| Crystal | Case | Functional | Remark | Core-level Ta 4f7/2 binding energy (from the vacuum level of the adsorbate-free surface, calibrated to one measured line) [eV] |
|---|---|---|---|---|
| dried amorphous SiO2 substrate with exposed, strained silicon sites and 1.4 × 10¹⁴ free OH groups per cm² | Ta atom (in Cl5Ta; bonded to 5 Cl, and to O of the surface) of reacted TaCl5 (inserted into a surface Si-O bond), coverage 0.69 per nm² | PBEsol ΔSCF on r2SCAN+rVV10 geometries | its lab check passed, but had no case like this; one small patch, and a learned potential made the glass; the surface is metastable, as it has a lower form; its calibration, in a metal, may not carry over; other products may be lower; less sure for a transition metal in a compound | 32.11 |